## Ag1 Al3 Mg2 (R-3m)
DFT (r2SCAN) results
spectral reflectance R(λ) at 450 nm: 77 %
spectral reflectance R(λ) at 550 nm: 77 %
spectral reflectance R(λ) at 633 nm: 75 %
spectral reflectance R(λ) at 650 nm: 76 %

## Ir1 Pt2 Sc1 (P4/mmm)
DFT (r2SCAN) results
mean Bader effective charge QB of Sc: 1.68 e
mean Bader effective charge QB of Ir: -0.50 e
mean Bader effective charge QB of Pt: -0.59 e